First-principles data

We ran DFT (r2SCAN) on a F–vacancy defect pair (F_{O}–V_{Zn}) in zinc oxide (ZnO) (N↑ − N↓ equivalent to 1 μB at q = 0 and 0 μB at q = -1) (remark: such energies were too low in their lab check) and found that its photon energy of vertical emission on electron capture at charge 0, if radiative is 0.72 eV, its vertical electron photoionization energy of the defect in charge state -1 is 1.25 eV and its vertical photoionization energy for hole emission from charge state 0 is 0.54 eV.
When a Bi–N defect pair (Bi_{Si}–N_{i}) in silicon (Si) (N↑ − N↓ equivalent to 0 μB at q = +2 and 1 μB at q = +1) is calculated with hybrid DFT (HSE06), the ε(+2/+1) − Ev is 0.16 eV and the Ec − ε(+2/+1) is 0.98 eV.
When AlMe2(OiPr) adsorbed on GaN(0001), with NH2 on three in four of the top Ga atoms and NH3 on the rest (molecular adsorption, coverage 0.95 nm⁻²) is calculated with r2SCAN+rVV10 (remark: the slab has an unscreened polarization field), the length of the shortest adsorbate-to-surface Al-N bond is 2.01 angstrom, the min. d(H···O), H-bond with surface N-H as the donor is 1.80 angstrom, the largest change in aluminum-oxygen bond length on adsorption is 0.070 angstrom and the largest change in aluminum-carbon bond length on adsorption is 0.041 angstrom.
When the third transition state in the aqueous cleavage of the Si-Si bond of Si(SiH3)(OH)2-SiH3 (a cluster model of silicon) by HF2⁻ (4 further explicit waters, etchant at 1 mol/L, associative path; at this point: Si-Si breaks) is calculated with B3LYP-D4/C-PCM, the length of the Si–Si bond to the leaving group is 3.256 angstrom and the imaginary frequency magnitude is 56 cm-1.